{"compound": "HfO2(-111) (monoclinic, hydroxylated, 2.3 terminal OH nm⁻² + 2.3 bridging OH nm⁻²)", "system": "surface O atom (bonded to 3 Hf, and to Ta of the adsorbate; 1.0 Å below the adsorbate-free surface's top heavy atom) beside the adsorbed product of the step O-H* + TaCl5 → O-TaCl4* + HCl, coverage = 0.76/nm2", "method": "r2SCAN+rVV10", "remark": "the product may have lower forms", "shortest O–Hf bond length [Å]": 2.25, "largest bond length d(O–Hf) [Å]": 2.43, "d(O–Ta_ads) [Å]": 2.10}